Simulation summary

Task: estimate the GGA-PBEsol result for substitutional Au in hcp nickel (1/36 substitution).
Answer: substitution energy 0.7 eV

Q: What does mBEEF give for In at the Sn position in Zr3Nb2Sn3 (space group P63/mcm) (1/12 substitution) (remark: doubtful: it includes the strain energy of another functional's geometry)?
A: The substitution energy is 0.6 eV.

Q: What does GGA-PBEsol give for Ni at the Si position in SrRhCoSi2 (space group I-4m2) (1/10 substitution)?
A: The substitution energy is 2.2 eV.

Task: estimate the HSE06 result for In substituting for Cd (site 4 of 4) in Cd4ZnS4Se (space group Imm2) (1 in 12) (remark: doubtful: it includes the strain energy of another functional's geometry).
Answer: substitution energy 1.2 eV

Task: estimate the GGA-PBEsol result for Sb at the Te position in Mg2SeTe (space group P4/mmm) (1/8 substitution).
Answer: substitution energy 2.0 eV

Q: What does r2SCAN+rVV10 give for Si at the Sn position in IrSn (space group P-3m1) (1/18 substitution)?
A: The substitution energy is -0.7 eV.

Q: What does MS0 give for Se substituting for P (6-fold site) in Ca3Al2P4 (space group C2/c) (1 in 16) (remark: doubtful: it includes the strain energy of another functional's geometry)?
A: The substitution energy is 0.5 eV.

Task: estimate the r²SCAN result for Zn at the Cu position in Sc2CuSi3 (space group Fmmm) (1/6 substitution).
Answer: substitution energy 0.7 eV

Task: estimate the r²SCAN result for B at the N position (next to 6 Nb) in ZrNb3N4 (space group P-6m2) (1/16 substitution).
Answer: substitution energy 1.9 eV

Q: What does optPBE-vdW give for Sb at the P position (site 4 of 5) in In5GaP5As (space group P3m1) (1/20 substitution) (remark: doubtful: it includes the strain energy of another functional's geometry)?
A: The substitution energy is 0.7 eV.

Q: What does GGA-PBEsol give for Co at the Ni position in Y2NiZn (space group Fm-3m) (1/8 substitution)?
A: The substitution energy is 0.4 eV.

Q: What does r2SCAN+SOC give for In at the Au position in Mg3Au (space group P63cm) (1/6 substitution) (remark: doubtful: it includes the strain energy of another functional's geometry)?
A: The substitution energy is 1.4 eV.